First-principles data

In_Al near the a-Al2O3/a-InGaZnO4 interface, 4.5 Å into the amorphous Al2O3 from interface 2, at a site bonded to 5 O by TASK (remark: one site in one model; shallow levels aren't counted) -> stable charge across the gap of amorphous InGaZnO4 0.00 e